amorphous Ga2O3, O atom (of a hydroxyl; neighbours Ga at 1.90 Å (which has 4 O), Ga at 1.91 Å (5 O); H at 1.014 Å; 1.01 Å from the defect) at an O vacancy holding two H (charge +2; as one H on metal and a hydroxyl; the missing O was bonded to 4 Ga; nearest metals Ga at 1.8 Å, Ga at 2.1 Å, Ga at 2.2 Å, Ga at 2.4 Å and Ga at 3.3 Å) by HSE06 ΔSCF on r²SCAN geometries (remark: a learned potential made the glass; without the cell's charged background, about 0.2 eV higher per unit of positive charge) → ΔE_B(O 1s) with respect to the pristine-film O average 1.62 eV
amorphous In-Zn-O with In:Zn = 5:1, O atom (neighbours Zn at 2.05 Å (which has 4 O), In at 2.09 Å (6 O), In at 2.09 Å (6 O), In at 2.19 Å (6 O)), defect-free quenched configuration #2 by LAK ΔSCF on r²SCAN geometries (remark: not checked against measurements; a learned potential made the glass) → ΔE_B(O 1s) with respect to the pristine-film O average 0.04 eV